First-principles data

1. Y3PBi2 (space group P-3m1), (10-10) surface, 14.6 Å film: PET-OMAD-S (machine-learned potential) surface energy 1.18 J m⁻²
2. Y2SbTe (space group No. 123), (110) slab, 12.2 Å film: LDA (remark: doubtful) near-Fermi-level density of states (DOS, window half-width ≈ 0.2 eV) 0.350 states/eV per atom
3. Ti8CN4 (space group No. 115), substitutional tungsten on the titanium site (site 1 of 4), 1 in 16: LDA (remark: doubtful: it includes the strain energy of another functional's geometry) substitution energy E_sub 1.66 eV
4. zinc nitride fluoride (space group No. 70): PBEsol (remark: doubtful: it relaxed to a cell whose proportions differ from the given one's by over 8%) average volume per atom 11.0 Å³/atom
5. Nb5SiAs2 (space group C2/c): MGGAC near-Fermi-level density of states (DOS, window half-width ≈ 0.4 eV) 0.514 states/eV per atom
6. cobalt cyanamide (space group No. 194), neutral cobalt vacancy, 32-atom cell, from the pure elements: HSE06 (remark: doubtful: it includes the strain energy of another functional's geometry) formation enthalpy -1.34 eV
7. Ti2CO (space group No. 123): MACE-MPA-0 (machine-learned potential) elastic Debye temperature θD 875.3 K
8. SnZrS3Se (space group No. 8): HSE06+D3 mean interlayer d-spacing 6.147 Å